r²SCAN+rVV10 predicts that a freestanding (011)-oriented ZrO2 thin film 8 cation layers thick, cut from the ferroelectric orthorhombic Pca2_1 phase (polar axis c, with 1 × (O replaced by NH) on each face per 38 Å² cell) (remark: not checked against measurements; it may have no barrier to the lower form; only metastable) has a cation layer 7 effective coordination number (layers numbered from the +P face) of 6.5 and a cation layer 8 effective coordination number (layers numbered from the +P face) of 5.1.